the reaction Si2H6* → 2 SiH3* on Si-terminated NbSi2(10-12) by RPBE//rev-vdW-DF2 (remark: it probably has a faster way to split; the saddle is mainly another motion than the bond's breaking) -> barrier height from the adsorbed reactant to the transition state 0.33 eV, transition-state level on the energy profile, with the gas-phase reactant as zero 0.19 eV
HfO2 in the tetragonal P42/nmc phase with 6.25% titanium substitution on the cation sublattice, lattice-matched to the polar phase's (111) plane under +3% biaxial strain, own minimum-energy orientation, cation disorder from a single Hf30Ti2O64 SQS by LDA (remark: not checked against measurements; the tetragonal cell is distorted, and is tetragonal only on average) -> theoretical bandgap energy (counting any defect levels) 3.21 eV